DFT results

compound & observed & theory & volumetric mass density [g/cm3] & energy above the convex hull of competing phases [meV atom⁻¹] & cohesive energy (E_coh) [eV per atom] \\
\hline
cotunnite-type BaCl₂ & density = 3.856 g/cm³ (α), cohesive energy = 4.42 eV per atom (heats of formation) & r2SCAN meta-GGA & 3.89 & -2876 & 4.49 \\